Task: estimate the PBEsol (partly with r2SCAN force constants) + T-matrix and Boltzmann transport result for the point defect Auᵢ in zinc-blende carborundum (charge state +1, free-carrier scattering neglected) (remark: the same calculation in r2SCAN missed its lab check on dopants that give free carriers; the defect's scattering is probably a little low; from a small supercell, whose images affect the defect strongly).
Answer: number density of defects degrading the 300 K lattice thermal conductivity by 10% 1.6e+18 per cm³ and number density of defects degrading the 300 K lattice thermal conductivity by 50% 2.4e+19 per cm³